{"formula": "boron nitride (BN)", "case": "boron recoil atom, hexagonal BN structure, bonded to 3 N, 192-atom cell at 0 K, at r2SCAN+rVV10's lattice, kicked along [1 -0.49 -0.51 -0.02], 31° from pointing at a bonded neighbour, on a line that passes 0.1 Å from the B atom 2.5 Å ahead, one trajectory after a recoil of 67.5 eV", "xc": "r²SCAN molecular dynamics", "kinetic energy of the primary knock-on atom at 2.28 fs [eV]": 49.50, "kinetic energy of the primary knock-on atom at 2.97 fs [eV]": 43.70, "kinetic energy of the primary knock-on atom at 4.51 fs [eV]": 40.99, "kinetic energy of the primary knock-on atom at 7.01 fs [eV]": 24.78, "kinetic energy of the primary knock-on atom at 10.26 fs [eV]": 3.14, "kinetic energy of the primary knock-on atom at 15.11 fs [eV]": 2.22}